tetragonal Nb11Bi2 [I4/mmm, No. 139] by DFT-PBEsol -> net spin moment 0.00 μB per atom
orthorhombic V2O3F [Cmcm, No. 63] by r2SCAN+U -> net spin moment 0.50 μB per atom
α-PbO2-type titanium(IV) oxide by r2SCAN+rVV10 -> net spin moment 0.00 μB per atom
K2TaSbO6 [Fm-3m] by DFT-r2SCAN -> net spin moment 0.00 μB per atom
hexagonal Ga2SnSe3 [P6_3mc, No. 186] by r2SCAN+rVV10 -> net spin moment 0.00 μB per atom
monoclinic NbSe2I2 [C2/m, No. 12] by r2SCAN+D4 -> net spin moment 0.00 μB per atom
hexagonal ScNb3O6 [P6_322, No. 182] by DFT-HSE06 -> net spin moment 0.00 μB per atom
orthorhombic La4O4TeSe [Cmmm, No. 65] by r2SCAN+rVV10 -> net spin moment 0.00 μB per atom